Computed values

We ran SevenNet-l3i5 (machine-learned potential) on Tl3ClBr2 [P-3m1] and found that its bulk modulus is 19 GPa.